DFT results

Crystal, Symmetry, System, Functional, Result
rock salt SrS, -, F_{S} defect, r²SCAN+rVV10 with HSE06 band edges, transition level above valence band (+1/0) 3.39 eV; transition level below conduction band (+1/0) 0.05 eV
Sc3MgIn4, I4/mmm, "(001) surface, ending in 2 In over Sc and, on the other side, ending in ScMg over 2 In", r2SCAN, mean surface energy 1.25 J/m²; mean tensile surface stress averaged over directions 0.2 N/m